optB86b-vdW predicts that AuAgSb4 (gold silver antimonide) (No. 10) has a density of states N(E) averaged over approximately EF ± 0.2 eV of 0.541 states/eV per atom. In the lab, unstrained RuO2 (P42/mnm) shows a plasma energy of 5.22 eV (Drude term of Drude-Lorentz fit, bulk). r²SCAN gives rutile RuO2 (biaxially strained by +2% in the (110) plane) a density of states N(E) averaged over approximately EF ± 0.2 eV of 0.512 states/eV per atom, a ħω_p (directional average) of 3.330 eV, a product of resistivity and electron mean free path, averaged over directions of 14.76 10⁻¹⁶ Ω m², a strain energy of 17.12 meV per atom and a mean in-plane stress (negative in compression) of 12.71 GPa. GGA-PBEsol predicts that RuCuP (ruthenium copper phosphide) (No. 216) (constrained to the RuPdP lattice) has a density of states N(E) averaged over approximately EF ± 0.2 eV of 0.521 states/eV per atom and an average Fermi velocity of 5.894 10⁵ m/s. HSE03 gives Si3CSn2 (No. 44) (biaxially strained by -0.75% in the (100) plane) a density of states N(E) averaged over approximately EF ± 0.2 eV of 0.073 states/eV per atom, a strain energy of 1.303 meV per atom and a mean in-plane stress (negative in compression) of -1.465 GPa. LDA+U predicts that RbLiCdF6 (rubidium lithium cadmium fluoride) (No. 149) (remark: doubtful: a missing or small moment may come from starting with too little spin, or none) has a density of states N(E) averaged over approximately EF ± 0.2 eV of 1.052 states/eV per atom. r²SCAN gives SbRh3 (Pm-3m) (on the lattice of VRh3) a density of states N(E) averaged over approximately EF ± 0.2 eV of 0.418 states/eV per atom, an average Fermi velocity of 4.269 10⁵ m/s, a ħω_p (directional average) of 4.122 eV and a product of resistivity and electron mean free path, averaged over directions of 14.81 10⁻¹⁶ Ω m². r²SCAN gives Ni2AgSn (P63/mmc) (on the lattice of Ni2InSn) a density of states N(E) averaged over approximately EF ± 0.2 eV of 0.635 states/eV per atom. rMS-RPBEl gives the Y-Pd compound YPd (No. 63) a density of states N(E) averaged over approximately EF ± 0.2 eV of 0.675 states/eV per atom and an average Fermi velocity of 4.677 10⁵ m/s. DFT-LDA predicts that the Pd-Ga compound PdGa5 (No. 189) (remark: doubtful) has a density of states N(E) averaged over approximately EF ± 0.2 eV of 0.338 states/eV per atom. r²SCAN predicts that the Nb-W-Mo compound Nb2W4Mo3 (No. 164) has a density of states N(E) averaged over approximately EF ± 0.2 eV of 0.441 states/eV per atom. r2SCAN+D3(BJ) predicts that 1T-NbTe2 (at a pressure of 1 GPa) has a density of states N(E) averaged over approximately EF ± 0.2 eV of 0.620 states/eV per atom and an average Fermi velocity of 4.641 10⁵ m/s. r2SCAN+D3(BJ) predicts that ZrPt2SSe5 (No. 156) ([0001] axis strained uniaxially by +2.25%) has a density of states N(E) averaged over approximately EF ± 0.2 eV of 0.104 states/eV per atom.